DFT results

Li2BeH4 (lithium tetrahydridoberyllate) (Pmn21, No. 31), ISPIN = 1 / r²SCAN / energy of formation: -0.35 eV/atom
LuYHg2 (Fm-3m) / GGA-PBE / volume: 25.2 Å³/atom
BiKO2 (R-3m, No. 166) / r2SCAN+rVV10 / computed least direct gap: 2.05 eV
cubic double perovskite BiYBa2O6 / r²SCAN / density: 6.97 g/cm³ / energy above competing phases: 7 meV/atom / cohesive energy: 5.42 eV/atom
RhLi (P-6m2, No. 187) / r²SCAN / volume: 13.1 Å³/atom
Hg2SnBr6 (P-1) / r2SCAN+rVV10 / energy of formation: -0.59 eV/atom
SmNaSe2 (R-3m, No. 166) / r2SCAN+rVV10 / mean electron mass: 0.49 m_e
InRbCs2F6 (Fm-3m, No. 225) / r²SCAN / energy of formation: -3.00 eV/atom